Q: What does r2SCAN ΔSCF on r2SCAN+rVV10 geometries give for an O atom (in Cl3HOTa; bonded to H and Ta) of the adsorbed product of the step O-TaCl4* + H2O → O-TaCl3(OH)* + HCl (earlier: TaCl5 binds at O-H and loses Cl as HCl) on amorphous InGaZnO4 with 6.9 OH groups/nm² (at a coverage of 0.86/nm²) (remark: not checked against measurements; one small patch, and a learned potential made the glass; the surface is metastable, as it has a lower form; the product may have lower forms)?
A: The O 1s binding energy shift relative to O bonded to 2 H in gas-phase H2O is -2.91 eV, the initial-state contribution to the oxygen 1s chemical shift from oxygen with 2 bonded hydrogen neighbours in H2O vapour is 0.36 eV and the screening contribution to the O 1s binding energy shift with respect to O bound to 2 H atoms in gaseous H2O is -3.27 eV.